First-principles data

Ni2Co20FeMn (Amm2, #38); DFT (PBEsol) (remark: doubtful); average distance from Mn to its 12 nearest neighbors 2.450 angstrom
Mn2Fe2CoPd2Ni (Fmmm); DFT (PBEsol); average distance from Mn to its 12 nearest neighbors 2.606 angstrom
MnCoPd2Ni8 (P-1); DFT (PBEsol); average distance from Mn to its 12 nearest neighbors 2.539 angstrom
NiMn2PdPt2Fe2 (C2/m, #12); DFT (PBEsol); average distance from Mn to its 12 nearest neighbors 2.640 angstrom
Ni5PdFeMn3 (Pmm2, #25); DFT (PBEsol); average distance from Mn to its 12 nearest neighbors 2.541 angstrom
Ni9PtFeMn (Amm2, #38); DFT (r2SCAN); average distance from Mn to its 12 nearest neighbors 2.521 angstrom
In6Mn3Zr (Pm, #6); DFT (r2SCAN); average distance from Mn to its 12 nearest neighbors 3.056 angstrom; average distance from Zr to its 12 nearest neighbors 3.119 angstrom